We ran r²SCAN+U on Mo$_{8}$TiSc$_{7}$Ba$_{16}$O$_{48}$ (Fmm2) and found that its shear modulus μ is 93 GPa and its elastic modulus (E) is 233 GPa.
We ran r2SCAN meta-GGA on Sr2Pt2Cd (Immm) and found that its shear modulus μ is 29 GPa and its elastic modulus (E) is 75 GPa.
We ran r²SCAN+rVV10 on Ir$_{5}$Sc$_{3}$Si$_{2}$ (P4/mbm) and found that its shear modulus μ is 114 GPa and its elastic modulus (E) is 289 GPa.
We ran r2SCAN meta-GGA on Pr3Ni6Ga2 (Im-3m) and found that its shear modulus μ is 45 GPa and its elastic modulus (E) is 116 GPa.
When NaLaTiO4 (P4/nmm) is calculated with r2SCAN meta-GGA, the shear modulus μ is 55.2 GPa and the elastic modulus (E) is 144 GPa.
When delta-V$_{2}$LiO$_{5}$ is calculated with r2SCAN meta-GGA, the shear modulus μ is 23 GPa and the elastic modulus (E) is 62 GPa.
When Ti$_{2}$MnZnO$_{6}$ (R3) is calculated with r²SCAN+U, the shear modulus μ is 79 GPa and the elastic modulus (E) is 207 GPa.
When Mo$_{2}$W (Fmmm) is calculated with r2SCAN meta-GGA, the shear modulus μ is 139 GPa and the elastic modulus (E) is 359 GPa.
We ran r2SCAN meta-GGA on TlZr$_{3}$O (Cmcm) and found that its shear modulus μ is 47 GPa and its elastic modulus (E) is 125 GPa.
We ran r2SCAN meta-GGA on Hf3ZrN (Cm) and found that its shear modulus μ is 71 GPa and its elastic modulus (E) is 181 GPa.
We ran r²SCAN+rVV10 on Sc3GeSe2 (Immm) and found that its shear modulus μ is 59 GPa and its elastic modulus (E) is 144 GPa.
We ran r2SCAN meta-GGA on Al$_{4}$Rh$_{2}$Sc$_{5}$ (Pbam) and found that its shear modulus μ is 52 GPa and its elastic modulus (E) is 132 GPa.
When Mg3VO4 (P2/c) is calculated with r²SCAN+U, the shear modulus μ is 127 GPa and the elastic modulus (E) is 306 GPa.
When pyrochlore Sc$_{2}$Mn$_{2}$O$_{7}$ is calculated with r2SCAN meta-GGA, the shear modulus μ is 132 GPa and the elastic modulus (E) is 333 GPa.
We ran r2SCAN meta-GGA on CuTiHf (P4/nmm) and found that its shear modulus μ is 60 GPa and its elastic modulus (E) is 156 GPa.
We ran r2SCAN meta-GGA on Bi$_{2}$LuO$_{4}$Cl (P4/mmm) and found that its shear modulus μ is 43 GPa and its elastic modulus (E) is 110 GPa.